Simulation summary

compound	system	functional	distance from Si to In (the 4 nearest In) [Å]
indium arsenide	substitutional Si impurity at the As site (Si_{As}), net charge -1 e	DFT (PBEsol)	2.57